Q: What does DFT (r2SCAN) give for GaAuAg2Y4 in R-3m?
A: The imaginary part of the interband dielectric function at 3 eV is 11 and the imaginary part of the interband dielectric function at 5 eV is 5.2.

Q: What does DFT (r2SCAN) give for Y2Au3Ga6 in P-62m?
A: The imaginary part of the interband dielectric function at 3 eV is 18 and the imaginary part of the interband dielectric function at 5 eV is 6.5.

Q: What does DFT (r2SCAN) give for AgPt4La2Sb3 in P-4m2?
A: The imaginary part of the interband dielectric function at 3 eV is 12 and the imaginary part of the interband dielectric function at 5 eV is 7.4.

Q: What does DFT (r2SCAN) give for Ga2AuLa in Cmcm?
A: The imaginary part of the interband dielectric function at 0.5 eV is 37, the imaginary part of the interband dielectric function at 0.75 eV is 32, the imaginary part of the interband dielectric function at 1 eV is 25, the imaginary part of the interband dielectric function at 1.25 eV is 22, the imaginary part of the interband dielectric function at 1.5 eV is 18 and the imaginary part of the interband dielectric function at 2 eV is 18.

Q: What does DFT (r2SCAN) give for ZnAu2Mg4 in R-3m?
A: The imaginary part of the interband dielectric function at 0.5 eV is 76, the imaginary part of the interband dielectric function at 0.75 eV is 63, the imaginary part of the interband dielectric function at 1 eV is 43, the imaginary part of the interband dielectric function at 1.25 eV is 30, the imaginary part of the interband dielectric function at 1.5 eV is 24 and the imaginary part of the interband dielectric function at 2 eV is 21.

Task: estimate the DFT (r2SCAN) result for ordered Ga0.7Al0.3 in P-1.
Answer: imaginary part of the interband dielectric function at 3 eV 9.3 and imaginary part of the interband dielectric function at 5 eV 1.8

Task: estimate the DFT (r2SCAN) result for GaCo2 in I4/mmm.
Answer: imaginary part of the interband dielectric function at 3 eV 9.4 and imaginary part of the interband dielectric function at 5 eV 6.8

Q: What does DFT (r2SCAN) give for AgPtLa2 in P2_1/m?
A: The imaginary part of the interband dielectric function at 0.5 eV is 66, the imaginary part of the interband dielectric function at 0.75 eV is 38, the imaginary part of the interband dielectric function at 1 eV is 31, the imaginary part of the interband dielectric function at 1.25 eV is 22, the imaginary part of the interband dielectric function at 1.5 eV is 17 and the imaginary part of the interband dielectric function at 2 eV is 10.

Q: What does DFT (r2SCAN) give for Mn2PuSi2 in I4/mmm?
A: The imaginary part of the interband dielectric function at 3 eV is 12 and the imaginary part of the interband dielectric function at 5 eV is 8.5.

Task: estimate the r2SCAN+rVV10 result for La2RhTe in R-3m.
Answer: imaginary part of the interband dielectric function at 0.5 eV 2.9, imaginary part of the interband dielectric function at 0.75 eV 5.8, imaginary part of the interband dielectric function at 1 eV 7.6, imaginary part of the interband dielectric function at 1.25 eV 7.0, imaginary part of the interband dielectric function at 1.5 eV 9.8 and imaginary part of the interband dielectric function at 2 eV 7.4

Q: What does DFT (r2SCAN) give for AlBaGe3 in Fmm2?
A: The imaginary part of the interband dielectric function at 0.5 eV is 64, the imaginary part of the interband dielectric function at 0.75 eV is 26, the imaginary part of the interband dielectric function at 1 eV is 13, the imaginary part of the interband dielectric function at 1.25 eV is 9.4, the imaginary part of the interband dielectric function at 1.5 eV is 11 and the imaginary part of the interband dielectric function at 2 eV is 21.

Task: estimate the DFT (r2SCAN) result for Nb4NiP in P4/mcc.
Answer: imaginary part of the interband dielectric function at 3 eV 17 and imaginary part of the interband dielectric function at 5 eV 11

Task: estimate the DFT (r2SCAN) result for Zn2Pt3Mg in Cmmm.
Answer: imaginary part of the interband dielectric function at 3 eV 10 and imaginary part of the interband dielectric function at 5 eV 6.5

Task: estimate the DFT (r2SCAN) result for Sn2Ni2NbMg in R3m.
Answer: imaginary part of the interband dielectric function at 0.5 eV 19, imaginary part of the interband dielectric function at 0.75 eV 15, imaginary part of the interband dielectric function at 1 eV 11, imaginary part of the interband dielectric function at 1.25 eV 20, imaginary part of the interband dielectric function at 1.5 eV 18 and imaginary part of the interband dielectric function at 2 eV 18

Q: What does DFT (r2SCAN) give for GaMn2Ge in I4mm?
A: The imaginary part of the interband dielectric function at 0.5 eV is 28, the imaginary part of the interband dielectric function at 0.75 eV is 31, the imaginary part of the interband dielectric function at 1 eV is 39, the imaginary part of the interband dielectric function at 1.25 eV is 34, the imaginary part of the interband dielectric function at 1.5 eV is 23 and the imaginary part of the interband dielectric function at 2 eV is 26.

Q: What does DFT (r2SCAN) give for Y4Se3S in Pm-3m?
A: The imaginary part of the interband dielectric function at 0.5 eV is 4.8, the imaginary part of the interband dielectric function at 0.75 eV is 2.2, the imaginary part of the interband dielectric function at 1 eV is 1.8, the imaginary part of the interband dielectric function at 1.25 eV is 1.6, the imaginary part of the interband dielectric function at 1.5 eV is 1.6 and the imaginary part of the interband dielectric function at 2 eV is 1.3.